Calculated properties

formula  symmetry  case  method  electron conductivity effective mass (HSE06) [m0]
cadmium metagermanate ilmenite  -  carriers: electrons  a thermal average over PBEsol's bands (fitted to HSE06's)  0.249
Pb<sub>2</sub>TeI<sub>2</sub>  P-3m1  carriers: electrons  a thermal average over PBEsol's bands (fitted to HSE06's, with spin-orbit coupling)  0.212
4H-PbI2  P63mc  -  a thermal average over PBEsol's bands (fitted to HSE06's, with spin-orbit coupling)  0.417